Computed values

tetragonal Ba2MgIn7 in P-4m2
functional: r2SCAN
states at the Fermi level per eV per atom of its element (Ba 5d): 0.28
states at the Fermi level per eV per atom of its element (In 5s): 0.046
states at the Fermi level per eV per atom of its element (In 5p): 0.23

orthorhombic Ca4PtGa3 in Pmm2
functional: r2SCAN
elastic constant (C44): 25.3 GPa
elastic constant (C55): 25.4 GPa
elastic constant (C66): 32.6 GPa

tetragonal SmRh2B2C in I4/mmm
functional: r2SCAN
bulk modulus: 211 GPa

tetragonal LaScSn in P4/nmm
functional: r2SCAN
states at the Fermi level per eV per atom of its element (La 5d): 0.52
states at the Fermi level per eV per atom of its element (La 4f): 0.081
states at the Fermi level per eV per atom of its element (Sc 3d): 0.97
states at the Fermi level per eV per atom of its element (Sn 5s): 0.012
states at the Fermi level per eV per atom of its element (Sn 5p): 0.11

monoclinic K3CoRh2Se6 in C2/m
functional: r2SCAN shifted to the HSE06 gap
refractive index at long wavelengths: 3.04
electronic permittivity: 9.27
refractive index at 589 nm: 4.11
birefringence at long wavelengths: 0.643
birefringence at 589 nm: 1.327
onset of direct absorption at 1 per μm: 1.98 eV

cubic RaSnO3 in Pm-3m
functional: r2SCAN
shear modulus: 99.6 GPa
Young's modulus: 245 GPa
Poisson ratio: 0.23
density: 8.93 g/cm³
hydrostatic bulk modulus: 152 GPa
universal anisotropy index: 0.04

quadruple perovskite DyCu3Fe4O12 in Im-3
functional: r2SCAN+U
elastic constant (C11): 346 GPa
elastic constant (C12): 145 GPa
elastic constant (C44): 104 GPa

tetragonal Pd6In2B in P4/mmm
functional: r2SCAN
remark: metallic, and in good metals electrons carry most of the heat
bulk over shear modulus: 3.98
longitudinal sound speed: 4.45 km/s
transverse sound speed: 1.93 km/s
mean sound speed: 2.18 km/s
Debye temperature: 261 K
minimum lattice thermal conductivity: 0.75 W/(m K)